Computed values

Calculations on ordered Ba0.5Sr0.5Pb2O3 (Amm2) with PBEsol yield a volume of 21 Å³ per atom.
Calculations on Mn4P2O9 (Pnma) with MACE-MPA-0 (machine-learned potential) yield a shear modulus (Hill average) of 30.28 GPa, a Young's modulus (Hill average) of 80.00 GPa, a Poisson's ratio (Hill average) of 0.321, a longitudinal speed of sound in a polycrystal of 5.730 km/s, a transverse speed of sound in a polycrystal of 2.942 km/s and an elastic Debye temperature of 412.3 K.
Calculations on Pb7S5SeTe (R3m) with HSE06 yield a calculated band gap of 0.9 eV.
Calculations on C4H12P10S8 (P-1) (1 GPa) with PBEsol+D3(BJ) yield a calculated band gap of 0.5 eV.